[DFT (r2SCAN)] B substituting for Si at the Ti(0001)/4H-SiC(0001) interface, areal density 0.76 × 10¹⁴ cm⁻² (remark: an idealized interface; this method failed its lab check on Si and Ge): dopant-induced shift of the electron Schottky barrier = 0.03 eV